Rb₂WNF₅ (I4mm, no. 107) by an optimally tuned hybrid with spin-orbit coupling => calculated band gap 6.98 eV
AuInTe2 (Ibam), start: HSE06 by GW (G0W0@HSE06) => calculated band gap 1.64 eV
Rh2OsO6 (P42/mnm) by r2SCAN meta-GGA => crystal density 8.65 g/cm³, cohesive energy per atom 5.10 eV atom⁻¹, density of states at the Fermi level 0.18 per eV per atom
BiSbAs2 (R3m) by r2SCAN meta-GGA => crystal density 7.20 g/cm³, cohesive energy per atom 2.65 eV atom⁻¹, density of states at the Fermi level 0.073 per eV per atom
K₂BaAs₂ (I4/mmm, no. 139) by HSE06 hybrid DFT => average volume per atom 32.8 Å3/atom
AlCr(BO3)2 (R-3) by r²SCAN+U => rigidity modulus 139.7 GPa, Young's modulus 346 GPa
Cr₂GaN (P6₃/mmc, no. 194) by r2SCAN meta-GGA => average volume per atom 11.6 Å3/atom
Cu(OH)F (P21/c) by r²SCANh => calculated band gap 2.68 eV